Crystal; Case; Method; Remark; Maximum change in C–O bond length upon adsorption [Å]
AlMe2(OiPr) adsorbed on bare Ta(110); undissociated, 0.81 molecules/nm²; r2SCAN+rVV10; at best metastable, as a reacted form is lower in r2SCAN+rVV10; 0.045